DFT results

Within r²SCAN+rVV10 with HSE06 band edges, cubic ThN(100) on a cubic AlP(100) substrate (remark: this method failed a lab check: a barrier's change between two metals on one substrate) is found to have a Schottky barrier to the conduction band of 0.579 eV and a Schottky barrier to the valence band of 1.69 eV. Experimentally, Re on GaN has a Schottky barrier for electrons of 0.82 eV (1.5e+17 carriers per cm³, n-type, ideality factor 1.1). Within r²SCAN+rVV10 with HSE06 band edges, hexagonal Re(101̄0) on a hexagonal GaN(101̄0) substrate (remark: this method failed a lab check: a barrier's change between two metals on one substrate) is found to have a Schottky barrier to the conduction band of 1.25 eV and a Schottky barrier to the valence band of 1.95 eV. 1L GaS on a Cu(110) electrode was studied in r²SCAN+rVV10 with HSE06 band edges (remark: this method failed a lab check: a barrier's change between two contacts, against spectra), where its Schottky barrier to the conduction band equals 0.518 eV and its Schottky barrier to the valence band equals 2.76 eV. In the lab, Er on Si shows a Schottky barrier for electrons of 0.39 eV (n-type; contact is a silicide of the listed metal) and a Schottky barrier for holes of 0.68 eV (p-type Si, not corrected for image force, I-V). Er on Si(110) was studied in r²SCAN with HSE06 band edges (remark: 4f levels left out), where its Schottky barrier to the conduction band equals 0.433 eV and its Schottky barrier to the valence band equals 0.686 eV. RuAl(110) in contact with YF₃(001) was studied in r²SCAN+rVV10 with HSE06 band edges, where its Schottky barrier to the conduction band equals 4.16 eV. Within r²SCAN+rVV10 with HSE06 band edges, I4/mmm TiAl3(101) on Fm-3m HfO2(111), fit 2 (remark: this method failed a lab check: a barrier's change between two metals on one substrate) is found to have a Schottky barrier to the conduction band of 1.09 eV and a Schottky barrier to the valence band of 4.34 eV. hexagonal WN(0001) on a trigonal Ag₂BaS₂(0001) substrate was studied in r²SCAN+rVV10 with HSE06 band edges (remark: this method failed a lab check: a barrier's change between two metals on one substrate), where its Schottky barrier to the conduction band equals 0.625 eV and its Schottky barrier to the valence band equals 1.36 eV. P6/mmm ZrB2(10-11) on R-3m CuGaO2(01-12) was studied in r²SCAN+rVV10 with HSE06 band edges (remark: this method failed a lab check: a barrier's change between two metals on one substrate), where its Schottky barrier to the conduction band equals 0.712 eV and its Schottky barrier to the valence band equals 1.73 eV. 1L PtS₂ on a Rh(100) electrode was studied in r²SCAN+rVV10 with HSE06 band edges (remark: the sheet didn't stay whole; this method failed a lab check: a barrier's change between two contacts, against spectra), where its Schottky barrier to the conduction band equals 1.24 eV and its Schottky barrier to the valence band equals 1.41 eV. Within r²SCAN+rVV10 with HSE06 band edges, Sn(100) in contact with TiO2-terminated SrTiO₃(001) is found to have a Schottky barrier to the conduction band of 0.125 eV. fcc Al(111) on a tetragonal Cu₂HgGeS₄(103) substrate, lattice match 2 was studied in r²SCAN+rVV10 with HSE06 band edges (remark: this method failed a lab check: a barrier's change between two metals on one substrate), where its Schottky barrier to the conduction band equals 0.0811 eV and its Schottky barrier to the valence band equals 1.00 eV. Within r²SCAN+rVV10 with HSE06 band edges, fluorite-type NiSi₂(111) on an orthorhombic CaCl₂(010) substrate (remark: this method failed a lab check: a barrier's change between two metals on one substrate) is found to have a Schottky barrier to the conduction band of 3.20 eV and a Schottky barrier to the valence band of 3.84 eV.